First-principles data

compound & space group & case & theory & calculated smallest direct gap [eV] \\
\hline
monoclinic HfWO$_{5}$ & #6 & -1% biaxial strain in the (001) plane & HSE06@PBE & 3.363 \\